Simulation summary

When an O atom (bonded to 2 In and 1 Ga; 3.10 Å from the defect) at interstitial H (charge -1; as a hydroxyl; nearest metals Ga at 2.4 Å, In at 2.5 Å, Zn at 2.7 Å, In at 2.9 Å and In at 3.0 Å) in reduced-density amorphous InGaZnO$_4$ (ρ = 4.75 g cm⁻³) is calculated with HSE06 on r2SCAN geometries (remark: such values missed their lab check; a learned potential made the glass; metals trap two of the electrons, and in HSE06 such forms are almost never as stable as charge +1), the oxygen-17 quadrupolar coupling C_Q is 3.88 MHz.